We ran r²SCAN on Si occupying a Ru site at the coincidence-site-lattice Σ7 (321)[-111] symmetric tilt boundary in CsCl-type RuAl (solute on the Ru site 2.1 Å away from the interface plane, boundary area of 1.00 nm² per solute atom) (remark: not checked against measurements) and found that its segregation energy from a substitutional site in bulk RuAl (negative if bound) is -0.94 eV.